With HSE06, we obtain for orthorhombic GaLaO3 in Pnma (remark: without LO-TO splitting) a highest optical phonon frequency at Γ of 709 cm^-1. Calculations on AgI6Rb2Rh in Fm-3m with HSE06 yield a calculated bandgap energy of 0.59 eV. With HSE06, we obtain for ClF6HK2 in P2_1/c an optical dielectric constant of 1.94, a wavenumber of the lowest optical phonon at the Γ point of 30 cm^-1 and a max. Gamma-point phonon frequency (incl. LO/TO splitting) of 1567 cm^-1. Calculations on Th2O(PO4)2 in Cmce with r2SCAN yield a volume per atom of 16.6 Å^3/atom. Calculations on CsF7Sb2 in C2 with PBE0 yield a calculated bandgap energy of 6.65 eV. With r2SCAN+rVV10, we obtain for Cs3LaI4Br2 in P42/m (remark: without LO-TO splitting) a highest optical phonon frequency at Γ of 159 cm^-1. With r2SCAN, we obtain for Ge2Li3Pd2Zn in P-4m2 a solar absorptivity of a planar surface of 29 %, a −ε′/ε″ (633 nm) of 1.63, a spectral reflectance at 633 nm of 70 %, a T_vis (daylight, 10 nm thick film) of 59 %, a reflectivity difference ΔR between polarisations at λ = 633 nm of 2 points and an intermediate principal plasma energy normalized to the largest of 1. Calculations on PbV2O6 in P-3 with r2SCAN with spin-orbit coupling yield a VB-edge spin splitting Δ_v from r2SCAN of 0.000 meV, a Rashba parameter at the VBM (r2SCAN) of 0.00 eV Å, a conduction-band-edge spin splitting calculated with r²SCAN of 0.000 meV, a r2SCAN Rashba coefficient α_R at the CBM of 0.00 eV Å and a r2SCAN VBM valley splitting of 0.000 meV. Calculations on MgO4TiZn in Imma with HSE06 yield a calculated min. direct gap of 3.98 eV and a D_calc of 4.49 g/cm^3. With r2SCAN, we obtain for GeVZr in I4/mmm a volume per atom of 16.9 Å^3/atom. With r2SCAN, we obtain for LiMgPt2 in P-6m2 a calculated bandgap energy of 0.00 eV. With r2SCAN, we obtain for AsRuTe in P2_1/c a volume per atom of 19.9 Å^3/atom.